Calculated properties

[r2SCAN+rVV10] Li2W4O8I3Br7 (P-1): ρ_calc = 5.51 g cm⁻³, formation energy ΔEcp relative to the most competing phases = 12 meV atom⁻¹, atomization energy per atom = 4.61 eV atom⁻¹
[r²SCAN] thallium indium selenide (No. 227): ρ_calc = 7.37 g cm⁻³, formation energy ΔEcp relative to the most competing phases = 74 meV atom⁻¹, atomization energy per atom = 2.99 eV atom⁻¹ [experiment: TlInSe2 (tetragonal, I4/mcm): density 7.18 g/cm³ (single crystal, 293 K)]
[r²SCAN] Ba6PtGeP (No. 5): ρ_calc = 4.14 g cm⁻³, formation energy ΔEcp relative to the most competing phases = 80 meV atom⁻¹, atomization energy per atom = 3.52 eV atom⁻¹, electronic DOS g(EF) = 0.24 per eV per atom
[r²SCAN] LaAgO2 (No. 194): ρ_calc = 5.95 g cm⁻³, formation energy ΔEcp relative to the most competing phases = 23 meV atom⁻¹, atomization energy per atom = 5.49 eV atom⁻¹
[r²SCAN] Pt5SbSe3 (No. 4): ρ_calc = 12.67 g cm⁻³, atomization energy per atom = 4.65 eV atom⁻¹, electronic DOS g(EF) = 0.331 per eV per atom
[r²SCAN] Li2BaGeS4 (No. 121): ρ_calc = 3.23 g cm⁻³, formation energy ΔEcp relative to the most competing phases = -23 meV atom⁻¹, atomization energy per atom = 4.07 eV atom⁻¹ [experiment: density 3.303 g/cm³ (tetragonal, calculated from X-ray cell)]
[r²SCAN] CdIn2HfN4 (No. 121): ρ_calc = 7.70 g cm⁻³, formation energy ΔEcp relative to the most competing phases = 113 meV atom⁻¹, atomization energy per atom = 4.41 eV atom⁻¹
[r²SCAN] Pd6O3BrCl5 (No. 119): ρ_calc = 5.18 g cm⁻³, formation energy ΔEcp relative to the most competing phases = 30 meV atom⁻¹, atomization energy per atom = 3.31 eV atom⁻¹
[r²SCAN] iridium monoboride (No. 186): ρ_calc = 12.85 g cm⁻³, formation energy ΔEcp relative to the most competing phases = 355 meV atom⁻¹, atomization energy per atom = 6.53 eV atom⁻¹, electronic DOS g(EF) = 0.21 per eV per atom
[r²SCAN] CuAlSi2As4 (No. 112): ρ_calc = 4.40 g cm⁻³, formation energy ΔEcp relative to the most competing phases = 12 meV atom⁻¹, atomization energy per atom = 3.77 eV atom⁻¹
[r²SCAN] SrNi3Sb2As (No. 131): ρ_calc = 6.32 g cm⁻³, formation energy ΔEcp relative to the most competing phases = 169 meV atom⁻¹, atomization energy per atom = 3.78 eV atom⁻¹, electronic DOS g(EF) = 0.54 per eV per atom
[r²SCAN] ZnBeTe2 (No. 122): ρ_calc = 5.37 g cm⁻³, formation energy ΔEcp relative to the most competing phases = 7 meV atom⁻¹, atomization energy per atom = 2.96 eV atom⁻¹
[r2SCAN+rVV10] DyInI3Br (No. 14): ρ_calc = 4.79 g cm⁻³, formation energy ΔEcp relative to the most competing phases = 47 meV atom⁻¹
[r2SCAN+U] Nb2V4O9 (P-1): ρ_calc = 5.39 g cm⁻³, formation energy ΔEcp relative to the most competing phases = 26 meV atom⁻¹
[r²SCAN] Ti2SiO5 (No. 141): ρ_calc = 3.64 g cm⁻³, formation energy ΔEcp relative to the most competing phases = 18 meV atom⁻¹, atomization energy per atom = 6.62 eV atom⁻¹
[r²SCAN] LaGaN2 (No. 14): ρ_calc = 6.45 g cm⁻³, formation energy ΔEcp relative to the most competing phases = 67 meV atom⁻¹, atomization energy per atom = 5.13 eV atom⁻¹
[r²SCAN] Cu3Ge18O32 (No. 8): ρ_calc = 6.26 g cm⁻³, formation energy ΔEcp relative to the most competing phases = 41 meV atom⁻¹, atomization energy per atom = 4.86 eV atom⁻¹, electronic DOS g(EF) = 0.05 per eV per atom
[r2SCAN+rVV10] GaSb3O6 (No. 14): ρ_calc = 5.77 g cm⁻³, atomization energy per atom = 4.44 eV atom⁻¹
[r²SCAN] Ru3OsSi4 (No. 229): ρ_calc = 10.11 g cm⁻³, formation energy ΔEcp relative to the most competing phases = 22 meV atom⁻¹, atomization energy per atom = 6.28 eV atom⁻¹, electronic DOS g(EF) = 0.12 per eV per atom
[r²SCAN] nickel monogermanide (No. 189): ρ_calc = 7.83 g cm⁻³, formation energy ΔEcp relative to the most competing phases = 95 meV atom⁻¹, atomization energy per atom = 4.43 eV atom⁻¹, electronic DOS g(EF) = 0.59 per eV per atom
[r2SCAN+D4] GaGeSe (No. 164): ρ_calc = 5.08 g cm⁻³
[r²SCAN] Pa3Tc2RhSn3 (No. 174): ρ_calc = 11.72 g cm⁻³, formation energy ΔEcp relative to the most competing phases = 50 meV atom⁻¹, atomization energy per atom = 5.69 eV atom⁻¹, electronic DOS g(EF) = 0.69 per eV per atom
[r2SCAN+U] Fe3O2F4 (No. 136): ρ_calc = 4.51 g cm⁻³, formation energy ΔEcp relative to the most competing phases = 29 meV atom⁻¹
[r2SCAN+U] BiCoNbO5 (No. 55): ρ_calc = 6.94 g cm⁻³